| Crystal | Space group | Case | Method | Remark | Result |
|---|---|---|---|---|---|
| a-In-Zn-O (cation ratio In:Zn = 1:1) | - | In atom (with a share of the trapped electrons; neighbours O at 2.10, 2.20, 2.27 and 2.43 Å; nearest metal Zn at 2.65 Å; 2.84 Å from the defect) at interstitial H (charge -1; as a hydroxyl; nearest metals Zn at 2.3 Å, In at 2.5 Å, In at 2.6 Å, In at 2.8 Å and In at 2.8 Å) | r2SCAN ΔSCF | not checked against measurements; a learned potential made the glass; metals trap two of the electrons, and in HSE06 such forms are almost never as stable as charge +1; includes a lasting rearrangement of the glass; without the cell's charged background, about 0.2 eV higher per unit of positive charge | In 3d chemical shift in binding energy, referenced to the average of all In sites in the defect-free film -0.26 eV |
| an O vacancy holding one H in amorphous In-Ga-Zn oxide (In:Ga:Zn = 2:3:1) | - | charge +1, with H bonded to Ga at 1.61 Å, In at 2.19 Å, and 2.49 Å from the nearest O | DFT (r2SCAN) | a learned potential made the glass; this method's wavenumbers just missed their lab check | largest harmonic wavenumber of the hydrogen vibrations 1661 cm-1; H Bader charge -0.42 e |
| bare W(110) | - | MoO2Cl2 adsorbed on a full inhibitor layer of butylphosphonic acid (bound by BuPO3H2 → PC4H10O3* + ½ H2; 5.4 per nm²), 1.48 nm² cell, gas at 10 Pa | transition-state theory on r2SCAN+rVV10 | not checked against measurements; the adsorbed precursor is ionized, so this holds only at about one per cell; with estimated vibrations | common logarithm of the fraction of sites occupied by the intact molecule at equilibrium at 400 °C, disregarding reactions -5.1 |
| CuAl2 | I4/mcm | Ta migration by the vacancy mechanism, on Al's site, paired with a vacancy of Al | DFT (r2SCAN) | - | net atomic charge of Ta from Bader analysis, lowest-energy state 0.45 e; μ(Ta) in the lowest-energy state 0.0 μ_B; defect-induced volume change upon relaxation, lowest-energy state -11.7 Å^3; nearest tantalum-aluminum separation in the lowest-energy state 2.81 Å; nearest tantalum-copper separation in the lowest-energy state 3.03 Å |
| gaseous Ti(allyl)Cl3⁻ | - | doublet, anion of: (allyl)trichlorotitanium | ωB97X-D3(BJ) | - | lowest Hirshfeld spin population (N_α − N_β) on one Cl atom 0.02; highest Hirshfeld atomic spin density on any Cl atom 0.04 |
| gaseous Mo(O)EtCl | - | name: chloro(ethyl)oxomolybdenum | PBE0-D3(BJ)//ωB97X-D3(BJ) | not checked against measurements; a ground state's spin is unsure | vertical IE 7.55 eV; adiabatic ionisation energy 7.39 eV; vertical electron affinity 0.59 eV; adiabatic electron affinity EA_ad (anion undergoes rearrangement) 2.44 eV |
| polar orthorhombic (Pca21) Hf0.5Zr0.5O2 with Ce on 6.25% of the cation sites | - | stress-free, one quasi-random Hf15Zr15Ce2O64 cell, uniform polarization reversal with the polar and spacer layers swapping roles | DFT (r2SCAN) | the same calculation in r2SCAN+rVV10 missed its lab check; another path to the same state is lower; real films switch at far lower fields | intrinsic switching field from the maximum slope of the energy path, forward 12.8 MV/cm; intrinsic coercive field from max. dE/dP along the path, backward switching 12.5 MV/cm |
| bare Si(001)-2×1 in a supercell containing four dimers | - | neutral Al atom on Si's site, A = 1.18 nm² per surface cell | rev-vdW-DF2//r2SCAN+rVV10 | r2SCAN+rVV10 missed its lab check; may include the trapping of the dopant's carrier | E(layer 6) − E(layer 9) 0.08 eV |
| bulk GaF3 | R-3c | etch reaction GaF3(s) + H(Me2amd)(g) → GaF2(Me2amd)(g) + HF(g) (Me2amd = N,N'-dimethylacetamidinate) | r2SCAN+rVV10 | - | overall reaction energy, normalised to the number of atoms removed 2.19 eV |
| initially bare Si0.5Ge0.5(100), with buckled dimers (p(2×2)), after adsorbing 1.6 Br per nm² | - | removal of one surface atom as SiBr(g), 1.23 nm² cell | HSE06//r2SCAN+rVV10 | not checked against measurements; an upper bound; one random arrangement of the alloy | removal energy of the most easily removed site found, with surface species providing any ligands 4.77 eV |
| InGaZnO4 (amorphous, quench rate = 270 K/ps) | - | Ga atom (bonded to 4 O; 3.45 Å from the defect) at an O vacancy holding two H (charge +2; as one H on metal and a hydroxyl; the missing O was bonded to 2 Ga and 1 Zn; nearest metals Ga at 1.8 Å, Zn at 1.9 Å, Ga at 2.4 Å, In at 2.8 Å and Zn at 3.6 Å) | LAK on r2SCAN geometries | such values missed their lab check; a learned potential made the glass; includes a lasting rearrangement of the glass | C_Q(⁷¹Ga) -23.1 MHz |
| (Al, Ta) co-doped monoclinic Hf0.5Zr0.5O2 (P21/c) with 6.25% Al and 6.25% Ta on the cation sites | - | coherent with the (001) plane of the polar phase at -2% biaxial strain, in its own most stable orientation, one SQS supercell (Hf14Zr14Al2Ta2O64) | r2SCAN+rVV10 | - | mean net Bader charge of Al 2.60 e; mean net Bader charge of Hf 2.71 e; mean net Bader charge of Zr 2.67 e; mean net Bader charge of Ta 3.04 e; mean net Bader charge of O -1.35 e |